Relaxed structures from a DFT study of a Si vacancy near the interface of pseudomorphic Ge on Si(001)

They can include metastable forms and reference structures, such as a clean host or a free molecule. Learned potentials proposed many of the starting structures, and made any amorphous part.

A periodic cell (Ge120Si119, charge -2), relaxed in r2SCAN:
239
Lattice="12.174 0 0 0 12.174 0 0 0 33.8162" pbc="T T T"
Ge 7.899 0.623 0.701
Ge 11.553 1.841 0.703
Ge 3.029 3.057 0.702
Ge 6.682 4.271 0.702
Ge 10.334 5.491 0.7
Ge 1.814 6.708 0.7
Ge 5.465 7.926 0.7
Ge 9.117 9.144 0.702
Ge 0.593 10.362 0.7
Ge 4.247 11.578 0.7
Ge 12.162 0.015 2.168
Ge 3.637 1.229 2.166
Ge 7.291 2.447 2.17
Ge 10.942 3.666 2.168
Ge 2.422 4.883 2.168
Ge 6.071 6.098 2.166
Ge 9.726 7.317 2.166
Ge 1.202 8.534 2.162
Ge 4.857 9.752 2.165
Ge 8.507 10.97 2.166
Ge 1.814 0.62 3.63
Ge 5.462 1.837 3.626
Ge 9.118 3.056 3.629
Ge 0.596 4.275 3.626
Ge 4.247 5.491 3.629
Ge 7.898 6.705 3.622
Ge 11.554 7.924 3.624
Ge 3.028 9.143 3.619
Ge 6.681 10.362 3.625
Ge 10.334 11.581 3.623
Ge 6.07 0.012 5.09
Ge 9.726 1.229 5.091
Ge 1.203 2.448 5.087
Ge 4.856 3.662 5.088
Ge 8.508 4.883 5.089
Ge 12.163 6.1 5.09
Ge 3.635 7.322 5.085
Ge 7.288 8.531 5.079
Ge 10.946 9.754 5.079
Ge 2.424 10.963 5.087
Ge 7.895 0.624 6.55
Ge 6.681 4.272 6.548
Ge 10.337 5.488 6.549
Ge 5.459 7.936 6.543
Ge 9.118 9.141 6.53
Ge 0.6 10.349 6.546
Ge 11.554 1.837 6.55
Ge 3.029 3.056 6.55
Ge 1.814 6.71 6.553
Ge 4.245 11.575 6.554
Ge 12.169 0.001 8
Ge 3.631 1.228 8.015
Ge 7.295 2.452 8.015
Ge 10.939 3.659 8.014
Ge 2.427 4.883 8.014
Ge 6.064 6.108 7.996
Ge 9.731 7.326 7.997
Ge 1.199 8.527 8.025
Ge 4.861 9.756 8.023
Ge 8.503 10.957 7.994
Ge 7.891 6.734 9.437
Ge 10.341 11.546 9.439
Ge 1.805 0.618 9.481
Ge 5.46 1.845 9.472
Ge 9.118 3.055 9.486
Ge 0.598 4.267 9.473
Ge 4.254 5.494 9.477
Ge 11.545 7.905 9.487
Ge 3.03 9.143 9.482
Ge 6.691 10.376 9.484
Ge 6.109 0.045 10.947
Ge 9.749 1.185 10.896
Ge 1.192 2.445 10.947
Ge 4.863 3.668 10.943
Ge 8.486 4.923 10.897
Ge 3.624 7.309 10.944
Ge 7.29 8.538 10.933
Ge 10.944 9.741 10.936
Ge 2.436 10.977 10.946
Ge 12.124 6.062 10.954
Ge 7.941 0.69 12.419
Ge 11.515 1.861 12.403
Ge 3.029 3.056 12.401
Ge 6.713 4.248 12.398
Ge 10.293 5.409 12.427
Ge 1.781 6.688 12.399
Ge 5.461 7.913 12.399
Ge 9.116 9.135 12.405
Ge 0.599 10.371 12.4
Ge 4.283 11.597 12.398
Ge 8.57 11.004 13.845
Ge 0.017 0.039 13.85
Ge 3.807 1.289 13.862
Ge 7.775 2.643 13.907
Ge 10.448 3.456 13.924
Ge 2.26 4.824 13.864
Ge 6.044 6.069 13.851
Ge 9.667 7.269 13.852
Ge 1.179 8.527 13.851
Ge 4.882 9.758 13.851
Ge 1.899 0.666 15.281
Ge 5.748 1.931 15.28
Ge 0.314 4.188 15.277
Ge 4.168 5.444 15.289
Ge 11.505 7.925 15.301
Ge 3.03 9.143 15.291
Ge 6.731 10.361 15.298
Ge 7.898 6.553 15.37
Ge 10.332 11.728 15.364
Ge 9.606 1.632 16.545
Ge 8.591 4.505 16.609
Ge 1.182 2.458 16.743
Ge 3.619 7.3 16.748
Ge 7.308 8.486 16.729
Ge 10.925 9.8 16.731
Ge 2.439 10.988 16.747
Ge 6.152 0.041 16.76
Ge 4.916 3.671 16.765
Ge 12.079 6.071 16.764
Si 8.007 0.676 18.116
Ge 11.472 1.802 18.142
Si 3.041 3.058 18.119
Si 10.225 5.457 18.13
Si 1.78 6.684 18.133
Si 5.467 7.92 18.141
Si 0.596 10.358 18.142
Si 4.281 11.599 18.131
Si 6.755 4.318 18.151
Si 9.115 9.148 18.15
Si 3.636 1.235 19.493
Si 7.292 2.454 19.493
Si 10.937 3.692 19.515
Si 2.427 4.875 19.495
Si 6.074 6.102 19.509
Si 9.718 7.307 19.492
Si 1.197 8.522 19.489
Si 4.867 9.76 19.487
Si 8.516 10.998 19.484
Si 12.166 12.162 19.524
Si 3.032 9.144 20.846
Si 1.817 0.616 20.864
Si 5.469 1.844 20.854
Si 9.113 3.062 20.864
Si 0.596 4.277 20.863
Si 4.246 5.498 20.863
Si 7.896 6.722 20.869
Si 11.542 7.922 20.857
Si 6.695 10.371 20.851
Si 10.335 11.564 20.874
Si 6.07 0.015 22.218
Si 9.729 1.232 22.22
Si 1.205 2.448 22.22
Si 4.855 3.667 22.22
Si 8.503 4.888 22.226
Si 12.167 6.105 22.225
Si 3.634 7.323 22.223
Si 7.292 8.545 22.226
Si 10.942 9.744 22.233
Si 2.429 10.966 22.223
Si 7.9 0.622 23.579
Si 11.553 1.839 23.584
Si 3.03 3.058 23.582
Si 6.679 4.278 23.585
Si 10.335 5.494 23.581
Si 1.811 6.72 23.59
Si 5.464 7.93 23.583
Si 9.116 9.142 23.593
Si 0.597 10.362 23.584
Si 4.252 11.574 23.587
Si 12.165 0.015 24.945
Si 3.639 1.23 24.944
Si 7.292 2.448 24.943
Si 10.943 3.667 24.943
Si 2.422 4.886 24.944
Si 6.069 6.103 24.945
Si 9.726 7.316 24.95
Si 8.508 10.973 24.947
Si 1.203 8.54 24.953
Si 4.859 9.751 24.951
Si 1.815 0.623 26.308
Si 5.466 1.839 26.305
Si 9.117 3.057 26.305
Si 0.595 4.277 26.305
Si 4.246 5.493 26.309
Si 7.897 6.708 26.307
Si 11.55 7.929 26.311
Si 3.031 9.146 26.311
Si 6.685 10.361 26.311
Si 10.336 11.58 26.306
Si 6.073 0.014 27.67
Si 9.727 1.232 27.668
Si 1.204 2.451 27.668
Si 4.857 3.665 27.668
Si 8.507 4.882 27.669
Si 12.161 6.101 27.67
Si 3.637 7.318 27.672
Si 7.293 8.534 27.671
Si 10.941 9.755 27.671
Si 2.423 10.972 27.672
Si 7.9 0.623 29.03
Si 11.553 1.841 29.03
Si 3.03 3.058 29.029
Si 6.682 4.274 29.031
Si 10.333 5.492 29.029
Si 1.812 6.709 29.032
Si 5.465 7.927 29.031
Si 9.117 9.145 29.033
Si 0.595 10.363 29.031
Si 4.248 11.58 29.032
Si 12.161 0.015 30.393
Si 3.638 1.232 30.392
Si 7.291 2.448 30.393
Si 10.943 3.666 30.392
Si 2.422 4.883 30.393
Si 6.073 6.1 30.392
Si 9.726 7.317 30.393
Si 1.203 8.536 30.393
Si 4.856 9.753 30.393
Si 8.507 10.971 30.393
Si 1.812 0.623 31.756
Si 5.464 1.839 31.755
Si 9.117 3.057 31.756
Si 0.595 4.274 31.754
Si 4.248 5.491 31.756
Si 7.9 6.708 31.755
Si 11.552 7.927 31.756
Si 3.029 9.144 31.755
Si 6.682 10.361 31.757
Si 10.334 11.58 31.755
Si 6.073 0.014 33.112
Si 9.726 1.231 33.114
Si 1.203 2.45 33.112
Si 4.856 3.664 33.113
Si 8.508 4.882 33.113
Si 12.161 6.099 33.112
Si 3.639 7.318 33.111
Si 7.292 8.534 33.112
Si 10.941 9.754 33.112
Si 2.421 10.97 33.112

A periodic cell (Ge120Si119), relaxed in r2SCAN:
239
Lattice="12.174 0 0 0 12.174 0 0 0 33.8162" pbc="T T T"
Ge 7.916 0.601 0.709
Ge 11.568 1.818 0.71
Ge 3.045 3.036 0.71
Ge 6.698 4.254 0.709
Ge 10.351 5.472 0.71
Ge 1.829 6.689 0.71
Ge 5.48 7.907 0.709
Ge 9.134 9.124 0.709
Ge 0.611 10.341 0.71
Ge 4.263 11.558 0.709
Ge 3.654 1.21 2.173
Ge 7.307 2.427 2.172
Ge 10.96 3.645 2.172
Ge 2.437 4.863 2.172
Ge 6.089 6.08 2.172
Ge 9.742 7.298 2.173
Ge 1.22 8.515 2.174
Ge 4.871 9.732 2.173
Ge 8.525 10.949 2.173
Ge 0.002 12.167 2.174
Ge 1.828 0.602 3.63
Ge 5.481 1.818 3.628
Ge 9.134 3.035 3.628
Ge 0.611 4.254 3.63
Ge 4.262 5.472 3.628
Ge 7.915 6.69 3.628
Ge 11.569 7.906 3.63
Ge 3.046 9.125 3.631
Ge 6.698 10.341 3.629
Ge 10.35 11.557 3.631
Ge 9.741 1.21 5.089
Ge 1.22 2.428 5.09
Ge 4.871 3.645 5.085
Ge 8.525 4.863 5.085
Ge 0.002 6.079 5.09
Ge 3.655 7.298 5.089
Ge 7.306 8.514 5.089
Ge 10.96 9.731 5.092
Ge 2.436 10.951 5.092
Ge 6.09 12.167 5.089
Ge 7.915 0.602 6.549
Ge 11.566 1.818 6.548
Ge 3.047 3.036 6.547
Ge 6.698 4.254 6.541
Ge 10.349 5.472 6.547
Ge 1.83 6.69 6.548
Ge 5.481 7.906 6.549
Ge 9.133 9.121 6.548
Ge 4.264 11.561 6.548
Ge 0.611 10.341 6.552
Ge 3.659 1.213 8.01
Ge 7.305 2.433 8.004
Ge 10.955 3.645 8.005
Ge 2.441 4.863 8.005
Ge 6.091 6.075 8.004
Ge 9.738 7.295 8.01
Ge 1.219 8.513 8.011
Ge 4.87 9.733 8.007
Ge 8.526 10.949 8.007
Ge 0.003 12.17 8.011
Ge 1.832 0.601 9.468
Ge 5.483 1.826 9.47
Ge 9.124 3.047 9.466
Ge 0.611 4.255 9.457
Ge 4.272 5.462 9.466
Ge 7.913 6.683 9.47
Ge 11.564 7.908 9.468
Ge 3.048 9.12 9.469
Ge 6.698 10.341 9.464
Ge 10.348 11.563 9.469
Ge 9.735 1.223 10.921
Ge 1.224 2.437 10.919
Ge 4.875 3.643 10.944
Ge 8.521 4.866 10.944
Ge 12.172 6.073 10.92
Ge 3.662 7.286 10.921
Ge 7.293 8.511 10.924
Ge 10.961 9.737 10.928
Ge 2.436 10.946 10.928
Ge 6.104 12.171 10.924
Ge 7.922 0.607 12.398
Ge 11.56 1.851 12.366
Ge 3.042 3.03 12.396
Ge 6.698 4.255 12.414
Ge 10.354 5.48 12.397
Ge 1.836 6.658 12.367
Ge 5.475 7.902 12.398
Ge 9.123 9.126 12.379
Ge 0.611 10.342 12.395
Ge 4.274 11.557 12.379
Ge 12.158 0.029 13.815
Ge 3.648 1.191 13.847
Ge 9.749 7.319 13.848
Ge 1.239 8.481 13.815
Ge 7.306 2.418 13.874
Ge 10.96 3.655 13.864
Ge 2.437 4.854 13.864
Ge 6.091 6.09 13.875
Ge 4.869 9.741 13.851
Ge 8.528 10.942 13.852
Ge 1.812 0.56 15.303
Ge 5.455 1.811 15.321
Ge 9.145 3.013 15.33
Ge 0.611 4.254 15.336
Ge 4.251 5.496 15.331
Ge 7.941 6.698 15.322
Ge 11.586 7.95 15.305
Ge 3.013 9.171 15.307
Ge 6.699 10.341 15.32
Ge 10.384 11.513 15.307
Ge 9.727 1.148 16.777
Ge 1.19 2.384 16.777
Ge 4.851 3.652 16.779
Ge 8.545 4.857 16.779
Ge 0.033 6.125 16.778
Ge 3.669 7.361 16.777
Ge 7.438 8.56 16.783
Ge 11.378 9.861 16.81
Ge 2.018 10.823 16.81
Ge 5.958 12.123 16.782
Si 9.369 9.172 18.146
Si 4.028 11.51 18.145
Si 7.856 0.555 18.166
Si 11.61 1.591 18.205
Si 2.997 3.089 18.175
Si 6.698 4.254 18.171
Si 10.4 5.419 18.175
Si 1.787 6.917 18.206
Si 5.541 7.954 18.167
Si 3.599 1.222 19.517
Si 7.298 2.409 19.514
Si 10.998 3.53 19.505
Si 2.399 4.978 19.505
Si 6.099 6.099 19.514
Si 9.798 7.286 19.517
Si 1.111 8.855 19.545
Si 4.835 9.757 19.519
Si 8.561 10.925 19.519
Si 0.11 11.826 19.543
Si 1.808 0.572 20.901
Si 5.46 1.807 20.862
Si 9.142 3.012 20.867
Si 0.612 4.254 20.87
Si 4.255 5.496 20.867
Si 7.937 6.7 20.863
Si 11.589 7.934 20.902
Si 3.019 9.148 20.899
Si 6.698 10.341 20.858
Si 10.378 11.533 20.899
Si 9.757 1.202 22.242
Si 1.216 2.427 22.238
Si 4.861 3.648 22.217
Si 8.536 4.859 22.217
Si 0.006 6.08 22.239
Si 3.64 7.305 22.243
Si 7.299 8.515 22.231
Si 6.098 12.167 22.231
Si 10.931 9.719 22.286
Si 2.466 10.963 22.286
Si 7.922 0.6 23.595
Si 11.57 1.825 23.606
Si 3.049 3.033 23.594
Si 6.698 4.254 23.574
Si 10.348 5.474 23.594
Si 1.826 6.682 23.606
Si 5.475 7.908 23.596
Si 9.105 9.118 23.625
Si 0.611 10.341 23.611
Si 4.291 11.564 23.625
Si 7.308 2.433 24.949
Si 6.089 6.074 24.949
Si 3.665 1.219 24.968
Si 10.958 3.651 24.962
Si 2.439 4.856 24.962
Si 9.731 7.289 24.968
Si 1.218 8.511 24.967
Si 4.882 9.728 24.973
Si 8.514 10.953 24.973
Si 0.005 12.17 24.967
Si 1.834 0.604 26.323
Si 5.489 1.827 26.325
Si 9.13 3.039 26.318
Si 0.611 4.254 26.323
Si 4.267 5.468 26.318
Si 7.908 6.681 26.325
Si 11.563 7.903 26.323
Si 3.047 9.121 26.323
Si 6.698 10.341 26.338
Si 10.349 11.56 26.324
Si 9.739 1.213 27.682
Si 1.22 2.428 27.684
Si 4.876 3.648 27.687
Si 8.521 4.859 27.687
Si 0.002 6.079 27.684
Si 3.658 7.294 27.682
Si 7.309 8.51 27.688
Si 10.958 9.732 27.683
Si 2.439 10.95 27.683
Si 6.088 12.172 27.688
Si 7.916 0.603 29.046
Si 11.567 1.82 29.042
Si 3.047 3.038 29.044
Si 10.35 5.47 29.044
Si 1.83 6.688 29.042
Si 5.481 7.905 29.046
Si 9.134 9.121 29.046
Si 0.611 10.341 29.041
Si 4.262 11.56 29.046
Si 6.698 4.254 29.05
Si 3.653 1.212 30.406
Si 7.307 2.427 30.409
Si 10.959 3.645 30.405
Si 2.438 4.863 30.405
Si 6.09 6.081 30.409
Si 9.743 7.296 30.406
Si 1.221 8.515 30.403
Si 4.872 9.733 30.404
Si 8.524 10.949 30.404
Si 0.002 12.167 30.403
Si 1.827 0.602 31.766
Si 5.48 1.818 31.768
Si 9.134 3.037 31.768
Si 0.611 4.254 31.766
Si 4.263 5.471 31.768
Si 7.917 6.689 31.768
Si 11.57 7.906 31.766
Si 3.046 9.124 31.765
Si 6.698 10.341 31.766
Si 10.351 11.558 31.765
Si 9.742 1.21 33.122
Si 1.219 2.428 33.122
Si 4.872 3.645 33.123
Si 8.525 4.863 33.123
Si 0.003 6.08 33.122
Si 3.654 7.298 33.122
Si 7.307 8.515 33.123
Si 10.96 9.732 33.121
Si 2.436 10.95 33.121
Si 6.089 12.166 33.123

A periodic cell (Ge120Si119), relaxed in r2SCAN:
239
Lattice="12.174 0 0 0 12.174 0 0 0 33.8162" pbc="T T T"
Ge 7.907 0.619 0.709
Ge 11.558 1.836 0.71
Ge 3.035 3.053 0.709
Ge 6.689 4.27 0.71
Ge 10.341 5.488 0.71
Ge 1.818 6.705 0.71
Ge 5.471 7.923 0.71
Ge 9.124 9.141 0.71
Ge 0.601 10.359 0.71
Ge 4.253 11.576 0.71
Ge 12.167 0.01 2.174
Ge 3.644 1.228 2.173
Ge 7.298 2.444 2.173
Ge 10.949 3.662 2.174
Ge 2.427 4.879 2.173
Ge 6.08 6.097 2.172
Ge 9.732 7.314 2.173
Ge 1.209 8.532 2.173
Ge 4.862 9.749 2.172
Ge 8.515 10.967 2.173
Ge 1.819 0.62 3.631
Ge 5.471 1.836 3.629
Ge 9.123 3.052 3.631
Ge 0.601 4.271 3.631
Ge 4.254 5.487 3.628
Ge 7.907 6.705 3.629
Ge 11.558 7.923 3.63
Ge 3.035 9.141 3.629
Ge 6.688 10.359 3.628
Ge 10.341 11.575 3.631
Ge 6.079 0.01 5.089
Ge 9.733 1.226 5.092
Ge 1.209 2.446 5.092
Ge 4.863 3.662 5.089
Ge 8.514 4.879 5.09
Ge 12.167 6.098 5.09
Ge 3.644 7.314 5.086
Ge 7.298 8.532 5.086
Ge 10.949 9.749 5.09
Ge 2.428 10.967 5.09
Ge 7.905 0.616 6.548
Ge 3.037 3.056 6.548
Ge 6.687 4.271 6.55
Ge 10.339 5.487 6.548
Ge 1.82 6.705 6.548
Ge 5.471 7.923 6.542
Ge 9.122 9.141 6.548
Ge 0.603 10.359 6.548
Ge 4.255 11.575 6.55
Ge 11.558 1.836 6.553
Ge 12.166 0.008 8.012
Ge 3.643 1.228 8.007
Ge 7.299 2.444 8.007
Ge 10.95 3.664 8.012
Ge 2.431 4.882 8.011
Ge 6.078 6.102 8.005
Ge 9.728 7.314 8.006
Ge 1.214 8.532 8.006
Ge 4.864 9.744 8.005
Ge 8.511 10.964 8.011
Ge 1.821 0.615 9.47
Ge 5.471 1.836 9.465
Ge 9.122 3.057 9.47
Ge 0.605 4.27 9.469
Ge 4.256 5.495 9.471
Ge 7.897 6.716 9.467
Ge 11.558 7.923 9.458
Ge 3.045 9.131 9.467
Ge 6.686 10.351 9.471
Ge 10.337 11.576 9.469
Ge 6.066 0.006 10.925
Ge 9.734 1.232 10.929
Ge 1.208 2.44 10.929
Ge 4.877 3.666 10.924
Ge 8.508 4.891 10.922
Ge 12.172 6.105 10.92
Ge 3.648 7.312 10.945
Ge 7.294 8.535 10.945
Ge 10.945 9.741 10.921
Ge 2.435 10.955 10.922
Ge 7.896 0.621 12.379
Ge 11.558 1.836 12.397
Ge 3.047 3.051 12.379
Ge 6.695 4.276 12.399
Ge 10.334 5.52 12.367
Ge 1.815 6.698 12.397
Ge 5.471 7.923 12.415
Ge 9.127 9.148 12.398
Ge 0.609 10.327 12.368
Ge 4.247 11.57 12.399
Ge 10.931 3.698 13.816
Ge 2.421 4.859 13.847
Ge 8.522 10.988 13.848
Ge 0.012 12.149 13.816
Ge 3.642 1.235 13.852
Ge 7.301 2.437 13.852
Ge 6.079 6.087 13.875
Ge 9.733 7.324 13.864
Ge 1.21 8.522 13.865
Ge 4.864 9.759 13.876
Ge 1.786 0.665 15.308
Ge 5.472 1.835 15.32
Ge 9.157 3.007 15.307
Ge 0.585 4.229 15.304
Ge 4.229 5.479 15.322
Ge 7.919 6.681 15.331
Ge 11.558 7.923 15.337
Ge 3.024 9.165 15.332
Ge 6.714 10.366 15.322
Ge 10.359 11.617 15.305
Ge 6.211 0.054 16.783
Ge 10.148 1.354 16.809
Ge 0.794 2.318 16.809
Ge 4.732 3.617 16.783
Ge 8.501 4.816 16.778
Ge 12.137 6.052 16.778
Ge 3.624 7.32 16.779
Ge 7.319 8.524 16.779
Ge 10.98 9.793 16.779
Ge 2.442 11.03 16.779
Si 8.141 0.665 18.146
Si 2.802 3.005 18.146
Si 6.629 4.223 18.167
Si 10.384 5.256 18.206
Si 1.77 6.758 18.175
Si 5.471 7.922 18.171
Si 9.173 9.086 18.176
Si 0.559 10.586 18.207
Si 4.314 11.622 18.168
Si 12.057 0.352 19.545
Si 3.608 1.251 19.519
Si 7.334 2.419 19.519
Si 11.059 3.316 19.544
Si 2.372 4.89 19.518
Si 6.071 6.077 19.514
Si 9.772 7.196 19.506
Si 1.172 8.647 19.506
Si 4.872 9.767 19.515
Si 8.571 10.954 19.518
Si 1.792 0.642 20.899
Si 5.471 1.835 20.858
Si 9.151 3.027 20.899
Si 0.581 4.24 20.901
Si 4.233 5.475 20.863
Si 7.915 6.68 20.867
Si 11.559 7.922 20.87
Si 3.028 9.164 20.867
Si 6.71 10.368 20.863
Si 10.362 11.603 20.902
Si 6.072 0.009 22.231
Si 4.871 3.661 22.231
Si 8.531 4.87 22.242
Si 12.163 6.095 22.238
Si 3.634 7.317 22.217
Si 7.309 8.527 22.217
Si 10.954 9.748 22.238
Si 2.413 10.973 22.242
Si 9.703 1.212 22.287
Si 1.239 2.457 22.287
Si 7.878 0.612 23.626
Si 11.558 1.835 23.611
Si 3.064 3.058 23.626
Si 6.696 4.268 23.595
Si 10.343 5.494 23.606
Si 1.822 6.701 23.594
Si 5.471 7.922 23.574
Si 9.121 9.142 23.595
Si 0.599 10.35 23.606
Si 4.247 11.576 23.596
Si 6.081 6.101 24.949
Si 4.862 9.743 24.95
Si 12.165 0.006 24.967
Si 3.656 1.223 24.974
Si 7.287 2.448 24.974
Si 10.952 3.664 24.967
Si 2.438 4.887 24.969
Si 9.731 7.319 24.962
Si 1.212 8.524 24.962
Si 8.504 10.957 24.968
Si 1.821 0.616 26.324
Si 5.471 1.836 26.339
Si 9.122 3.055 26.324
Si 0.607 4.272 26.323
Si 4.262 5.496 26.325
Si 7.903 6.708 26.318
Si 11.558 7.922 26.323
Si 3.04 9.136 26.318
Si 6.681 10.349 26.325
Si 10.336 11.572 26.323
Si 6.082 0.005 27.689
Si 9.731 1.226 27.683
Si 1.212 2.444 27.683
Si 4.861 3.666 27.689
Si 8.512 4.881 27.682
Si 12.167 6.097 27.684
Si 3.649 7.317 27.687
Si 7.294 8.528 27.687
Si 10.949 9.748 27.684
Si 2.431 10.963 27.682
Si 7.908 0.616 29.046
Si 11.558 1.836 29.042
Si 3.035 3.056 29.046
Si 6.689 4.272 29.046
Si 10.339 5.489 29.042
Si 1.82 6.707 29.044
Si 9.123 9.139 29.044
Si 0.603 10.357 29.042
Si 4.254 11.573 29.046
Si 5.471 7.923 29.051
Si 12.168 0.01 30.403
Si 3.645 1.228 30.405
Si 7.297 2.444 30.405
Si 10.948 3.662 30.403
Si 2.426 4.881 30.407
Si 6.079 6.096 30.409
Si 9.732 7.314 30.405
Si 1.211 8.532 30.405
Si 4.863 9.75 30.409
Si 8.517 10.965 30.406
Si 1.819 0.619 31.766
Si 5.471 1.836 31.766
Si 9.123 3.053 31.765
Si 0.599 4.271 31.766
Si 4.252 5.488 31.768
Si 7.906 6.706 31.768
Si 11.558 7.923 31.766
Si 3.036 9.141 31.768
Si 6.69 10.358 31.768
Si 10.343 11.575 31.766
Si 6.08 0.011 33.123
Si 9.733 1.227 33.121
Si 1.209 2.445 33.122
Si 4.862 3.662 33.123
Si 8.515 4.879 33.123
Si 12.166 6.097 33.123
Si 3.644 7.314 33.123
Si 7.298 8.532 33.123
Si 10.95 9.749 33.122
Si 2.427 10.967 33.122
